Computed values

crystal; symmetry; case; theory; theoretical band gap [eV]; observed
orthorhombic Ba2CdAs2; Ibam; -; GLLB-SC; 1.76; -
monoclinic Si2GeC3; Cm; (100)-plane biaxial strain: +1.6%, cell clamped out of plane; HSE06 hybrid DFT; 2.57; -
hexagonal CsBaAs; P-62m; -; HSE06 hybrid DFT; 0.60; -
trigonal SrNiSO6; P312; -; DFT (PBEsol); 1.12; -
RuCu5; Cmmm; at 5 GPa; WC; 0.00; -
tetragonal Fe4IrAl5; P4/mmm; (001)-plane biaxial strain: +1.6%, cell clamped out of plane; DFT (PBEsol); 0.00; -
rhombohedral ZrS2; R-3m; -; HSE06+D3(BJ); 1.57; ZrS2 (P-3m1): band gap 1.7 eV
tetragonal SrCdO2; P4/mmm; -; r2SCAN meta-GGA; 0.54; -
tetragonal Cr2B; -; biaxial ε∥ = -1%, (001) plane; HSE06 hybrid DFT; 0.00; unstrained Cr2B (tetragonal, I4/mcm): band gap 0 eV (metallic, no gap)
tetragonal TaPd; P4/mmm; -; HSE12s; 0.00; -
rhombohedral Te2Se; R3m; biaxial ε∥ = -1.2%, (0001) plane; PBEsol+D3; 0.52; -
NpP2; P4/nmm; -; HSE06 hybrid DFT; 0.00; -